First-principles data

Within r²SCAN, IrRuCaAs2 [I-4m2] is found to have a Re(ε) at 633 nm of 3.8 and an ε″(633 nm) of 16.
Within r²SCAN, AlZn3Pd4La2 [P-4m2] is found to have a N(EF) of 0.52 per eV per atom.
Within r²SCAN, FrCaH3 [Pm-3m] is found to have an energy spacing of the two uppermost valence bands of 0.00 eV.
Within r2SCAN+rVV10, BiRhSr2N [P4/mmm] is found to have an Im ε_inter at ħω = 0.5 eV of 51, an Im ε_inter at ħω = 0.75 eV of 32, an Im ε_inter at ħω = 1 eV of 15, an Im ε_inter at ħω = 1.25 eV of 9.8, an Im ε_inter at ħω = 1.5 eV of 4.8 and an Im ε_inter at ħω = 2 eV of 4.6.
Sc2SrS3 [P-3m1] was studied in r²SCAN, where its unscreened free-carrier plasma energy ħω_p equals 3.22 eV, its minimum unscreened plasma energy over polarizations equals 1.46 eV, its energy of the lowest-lying plasmon equals 2.28 eV, its width of the transparent region above the plasmon frequency equals 1.78 eV, its LSPR quality factor −ε′/ε″ (λ = 633 nm) equals 1.7 and its opaque-surface solar absorptance α_sol equals 44 %.
AgCu2Pd3 [P4/mmm] was studied in r²SCAN, where its ⟨V_Bader⟩(Pd) equals 15.9 Å³, its ⟨V_Bader⟩(Cu) equals 10.9 Å³ and its ⟨V_Bader⟩(Ag) equals 15.6 Å³.
Within r²SCAN, Sn2Ag6Mg [P42/mnm] is found to have a ΔEf of 0.0 eV atom⁻¹.
GaIn2Pd2Ba [P4/mmm] was studied in r²SCAN, where its N(EF) equals 0.37 per eV per atom.